DFT results

* substitutional F at one S site next to a vacant S site in the same S plane of freestanding single-layer 2H-MoS2: r2SCAN+rVV10 (remark: not checked against measurements) binding energy (positive if they attract) (between neutral defects) 0.32 eV
* amorphous phase of Al2SiO5, reaction Al-O + HF → Al-F + H-O of one molecule with one Al-O bond, one bond chosen as representative, 1.75 Å long, coordination 4 O at the attacked Al and 3 Al at the leaving O, angles to the bond at that O 93° and 146°: r2SCAN on r2SCAN+rVV10 geometries (remark: barely checked against measurements; a learned potential made the glass; other bonds change too; probably about 0.2 eV too low, to judge by coupled cluster on molecules; the search is unsure in glasses with a metal; a higher saddle may lie on the way) transition-state energy (relative to the free gas and the empty glass) 0.89 eV, activation barrier (from the molecule's lowest state beside the bond) 1.37 eV
* gaseous Ta(OEt)3, name: triethoxotantalum: ωB97X-D3(BJ) Ta-O distance (center to ligand) 1.854 Å, O-Ta-O angle 120 degrees
* Ni(CO)4 adsorbed on Al/Ni-terminated NiAl(110) precovered with 22.4 Ni per nm², 0.94 nm² cell: optB88-vdW//rev-vdW-DF2 (remark: the same calculation in rev-vdW-DF2 missed its lab check on clean surfaces; the surface itself rearranges; an adsorbed state may be short-lived; it may split as it lands; it binds differently on the clean surface) change in adsorption energy from the clean surface (positive if weaker) -2.15 eV
* gaseous HfCl3(OiPr)⁻, doublet, anion of: trichloro(isopropoxo)hafnium: ωB97X-D3(BJ) largest Cl-Hf-O angle 146 degrees
* SiH4 adsorbed on amorphous SiO2 with 4.1 Si-CH3 per nm², coverage 0.69 per nm², intact: HSE06-D3//r2SCAN+rVV10 (remark: not checked against measurements; one small patch, and a learned potential made the glass) adsorption energy (negative if bound) -0.40 eV
* reduced-density amorphous InGaZnO4 (ρ = 5.24 g cm⁻³), In atom (bonded to 5 O at 2.04 to 2.28 Å), quenched sample no. 2, free of defects: LAK on r2SCAN geometries (remark: such values missed their lab check, which had only other elements; a learned potential made the glass) quadrupole coupling C_Q of ¹¹⁵In 150 MHz
* Rh (Fm-3m), I migration by the interstitial mechanism, on the way I takes a site of Rh and pushes that atom out, under 1 bar each of HI and H2, as if the solution stayed dilute and no compound formed: r2SCAN + harmonic transition-state theory (remark: not checked against measurements; the small cell strains the interstitial, raising its energy; the small cell strains the saddle, raising its energy; one saddle of the network is mostly a move of host atoms, with an assumed prefactor; the barrier differs much at the rougher settings that chose the path) log10 of the permeability in atoms/(m s) (100 °C) -108.9, log10 of the permeability in atoms/(m s) (400 °C) -52.5, log10 of the permeability in atoms/(m s) (800 °C) -26.4